Simulation summary

When GaCu4Gd (space group No. 65) is calculated with DFT-r2SCAN, the formation energy is -0.30 eV/atom.